Simulation summary

Co(CH3C(O)CHC(CH2)O) adsorbed on Co(0001)
functional: RPBE//rev-vdW-DF2
remark: the same calculation in rev-vdW-DF2 missed its lab check
formation energy relative to Co(s), CH₄(g), H₂O(g) and H₂(g): 7.87 eV

amorphous HfO2 with 6.7 F per nm², ligand transfer F* + HCOOH → HCOO* + HF, which hands HCOO to a top Hf atom (originally bonded to 5 F and 1 O), 1.19 nm² cell
functional: ωB97M-V//r2SCAN+rVV10
remark: not checked against measurements; one patch of a glass that a learned potential made; the surface is metastable, as it has a lower form
energy of adsorption before the reaction step (negative if bound): -1.43 eV
energy of the separated products relative to the separated reactants: -0.15 eV
reaction energy to the adsorbed products, referenced to the separated reactants, excluding desorption: -0.78 eV
ΔE_des of the gaseous product: 0.64 eV
E_rxn for the most stable form of the surface found, isolated reactants to isolated products: -0.19 eV

amorphous Al2O3 with 7.2 OH per nm², reaction C5HF6O2* + H* → Hhfac at a full inhibitor layer of hexafluoroacetylacetone (enol) (bound by Hhfac + OH* → C5HO2F6* + H2O; 2.7 per nm²), 1.11 nm² cell
functional: r2SCAN+rVV10
remark: this method missed its lab check on layers' densities and losses; one patch of a glass that a learned potential made; the slab has a lower form
energy barrier: 1.18 eV
energy of reaction to the adsorbed products: 1.09 eV
ΔEr (gaseous product desorbed): 2.05 eV
energy required to desorb the gaseous product: 0.96 eV

Ru(0001) slab with an ordered (2×2) overlayer of O adatoms in threefold hcp positions (¼ monolayer), N atom (in C6H18N3Sn; bonded to 2 C and Sn, and to Ru of the surface) of reacted Sn(NMe2)4 (split into C6H18N3Sn (on Ru) and C2H6N (on Ru)), coverage 0.99 per nm²
functional: r2SCAN+rVV10
remark: other products may be lower
d(N–C): 1.47 Å
d(N–Sn): 2.24 Å
nitrogen–ruthenium bond distance to the surface: 2.26 Å
z − z(top heavy atom of the adsorbate-free surface): 1.1 Å